Simulation summary

B3LYP-D4/C-PCM with no outer waters run on [Ru(NO₂)(H₂O)₅]²⁺(aq), octahedral, doublet, ligand bound by 1 N; ligand, in any protonation state: nitrite finished: bond length from Ru to the ligand's N = 2.000 Å, shortest bond length from Ru to water = 2.029 Å, longest bond length from Ru to water = 2.155 Å